* Zn₃O(SO₄)₂ (zinc oxysulfate) (P2₁/m), native O interstitial, in the growth limit that most favours this defect: r2SCAN with HSE06 band edges E_form at the VBM (q = +2) 1.61 eV
* CaZrV₂O₈ (I-4m2), Zr on the vanadium site, Wyckoff position 2b at (0, 0, 0.5), most favourable chemical potential limit for the defect: r2SCAN with HSE06 band edges E_form at the VBM (q = +3) 0.81 eV, E_form at the VBM (q = +2) 0.67 eV, E_form at the VBM (q = -1) 5.01 eV
* BaIn₂O₄ (P2₁/m), Gd atom occupying an In lattice site, site 2e, (x, y, z) = (0.35, 0.25, 0.87), μ limit with the lowest defect E_form: r2SCAN with HSE06 band edges E_form at the VBM (q = 0) 0.40 eV
* HgCd₂O₃ (R-3m), Cl atom occupying an O lattice site, 3b lattice site, (x, y, z) = (0, 0, 0.5), host decomposition phases as chemical reservoirs: r2SCAN with HSE06 band edges (remark: further charges may be stable) E_form at the VBM (q = +1) -0.23 eV, E_form at the VBM (q = 0) 1.07 eV
* Sr₂P₆O₁₇ (P2₁), Gd atom occupying a Sr lattice site, 2a (0.19, 0, 0.38), allowed μ_i giving the lowest defect ΔH_f: r2SCAN with HSE06 band edges E_form at the VBM (q = +1) -2.69 eV, E_form at the VBM (q = 0) 3.06 eV, E_form at the VBM (q = -1) 7.22 eV
* SbO(AsO₄) (P2₁2₁2₁), Fe atom occupying a Sb lattice site, in the growth limit that most favours this defect: r2SCAN with HSE06 band edges E_form at the VBM (q = +1) 1.48 eV, E_form at the VBM (q = 0) 2.35 eV, E_form at the VBM (q = -1) 4.78 eV, E_form at the VBM (q = -2) 8.05 eV
* Pb₃ZrTi₂O₉ (Cm), Al atom occupying a Ti lattice site, 2a (0.31, 0, 0.82), allowed μ_i giving the lowest defect ΔH_f: r2SCAN with HSE06 band edges E_form at the VBM (q = 0) 1.52 eV
* α-hafnium tungstate, vanadium atom occupying a Hf lattice site, in the growth limit that most favours this defect: r2SCAN with HSE06 band edges E_form at the VBM (q = +1) -1.48 eV, E_form at the VBM (q = 0) 0.90 eV, E_form at the VBM (q = -1) 4.14 eV, E_form at the VBM (q = -2) 8.79 eV
* Mg₆GeO₈ (Fm-3m), Al atom occupying a Ge lattice site, in the growth limit that most favours this defect: r2SCAN with HSE06 band edges (remark: further charges may be stable) E_form at the VBM (q = 0) 1.55 eV, E_form at the VBM (q = -1) 3.37 eV
* K2UO4 (I4/mmm), Ta on U's site, in the growth that favours it most: r2SCAN with HSE06 band edges E_form at the VBM (q = +1) 0.09 eV, E_form at the VBM (q = 0) 1.34 eV, E_form at the VBM (q = -1) 2.88 eV
* bixbyite indium oxide, interstitial P, in the growth limit that most favours this defect: r2SCAN with HSE06 band edges E_form at the VBM (q = +2) -1.26 eV, E_form at the VBM (q = +1) 1.24 eV
* tetragonal garnet calcium metagermanate, Cl atom occupying an O lattice site, 16f site at (0.07, 0.33, 0.03), most favorable growth conditions for the defect: r2SCAN with HSE06 band edges E_form at the VBM (q = +1) -1.14 eV